Computed values

r²SCAN+rVV10 run on Gd-doped polar orthorhombic HfO₂ (Pca2₁) with Gd on 12.5% of cation sites and charge-compensating vacancies on 3.12% of O sites, epitaxially strained to the (001) plane of the polar phase at -2% biaxial strain, in its own lowest-energy orientation, single Hf₂₈Gd₄O₆₂ SQS (remark: not checked against measurements) finished: energy above the polar Pca2_1 film = -24.8 meV per formula unit